Computed values

- YMnCoSi2 [I-4m2, no. 119]: DFT-r2SCAN closest Co–Si contact distance 2.36 Å, closest Mn–Si contact distance 2.36 Å, closest Y–Si contact distance 3.00 Å
- LaNi3Pt2 [Cmmm, no. 65]: DFT-r2SCAN ħω_p 3.92 eV, RMS Fermi velocity 3.86 ×10⁵ m/s, resistivity–mean free path product (ρλ) 13.8 ×10⁻¹⁶ Ω m², smallest principal plasma frequency 3.61 eV, largest principal plasma frequency 4.29 eV, electrical resistivity times electron mean free path (ρ·λ) for transport along the best axis 10.9 ×10⁻¹⁶ Ω m²